Calculated properties

[r²SCAN+SOC] monoclinic NaCe2Ag3S6 (C2/m): r2SCAN+SOC band gap = 0.58 eV
[r²SCAN+rVV10] orthorhombic CsLi2(NH2)3 (Cmcm): electric field gradient (EFG) V_zz at cesium nuclei = -1.40 ×10²¹ V/m², electric field gradient asymmetry η at the cesium nucleus = 0.28, magnitude of the Cs quadrupole coupling constant = 0.116 MHz, highest zero-field quadrupole resonance frequency of the Cs nuclei = 0.025 MHz, electric field gradient (EFG) V_zz at lithium nuclei = 0.21 ×10²¹ V/m², electric field gradient asymmetry η at the lithium nucleus = 0.44
[r2SCAN] tetragonal Hf5RhSb2 (I4/mcm): saturation magnetic polarisation J_s = 0.039 T, degree of spin polarisation at the Fermi energy = 9 %
[r2SCAN] hexagonal DyZn3P3 (P6_3/mmc): effective mass of electrons = 0.50 m0